reaction TiCl4* + Si* → TiCl3* + SiCl* on Si-terminated TiSi(210) (axes b < c < a)
functional: rev-vdW-DF2
remark: this method puts whole depositions too far uphill
reaction energy (each species adsorbed separately): 0.11 eV

elementary step CCHCHCHCO* + O* → CCHCCHCO* + OH* on Co(0001)
functional: r²SCAN+rVV10//rev-vdW-DF2
remark: not checked against measurements; its magnetic state may differ from rev-vdW-DF2's
reaction energy (each species adsorbed separately): 0.28 eV

H-covered Al0.25Ga0.75N(0001), reaction H* + H* → H2(g) (recombinative desorption) at two neighbouring top atoms (Ga-H and Ga-H), H on three top atoms in four, 1.04 nm² cell
functional: r²SCAN+rVV10
remark: not checked against measurements; one random arrangement of the alloy
reaction energy (to the separated products): 2.40 eV
reaction energy (to the adsorbed products, before desorption): 2.14 eV
desorption energy of the gaseous product: 0.26 eV

the reaction SiF2* → SiF* + F* on Si-terminated tetragonal MoSi2(112)
functional: optB88-vdW//rev-vdW-DF2
remark: not checked against measurements; the surface itself rearranges
reaction energy (each species adsorbed separately): -0.02 eV

SiBrN(CH3)2* dissociation to N(CH3)2* + SiBr* on Si-terminated WSi2(112) (tetragonal phase)
functional: rev-vdW-DF2
remark: not checked against measurements
reaction energy (each species adsorbed separately): -0.01 eV

decomposition of adsorbed cyclo[CH2CHCHCHCHCHCHCH] to adsorbed cyclo[CCH2CHCHCHCHCHCH] and adsorbed H on Si-terminated PtSi(011) (cell axes b < a < c)
functional: RPBE//rev-vdW-DF2
remark: not checked against measurements
reaction energy (each species adsorbed separately): -0.68 eV

Ge(001)-(2×1)-H surface, reaction BH3(g) + H* → BH2* + H2(g) (exchange with a surface group; the two bonds swap partners) at a surface Ge atom, A = 2.56 nm² per surface cell
functional: ωB97M-V//r²SCAN+rVV10
remark: not checked against measurements
reaction energy (from the separated reactants to the separated products): 0.00 eV

dissociation step CHCHCC(ad) → CHCHC(ad) + C(ad) on β-Mo2N(001) with mixed Mo/N termination
functional: rev-vdW-DF2
remark: not checked against measurements
reaction energy (each species adsorbed separately): -0.28 eV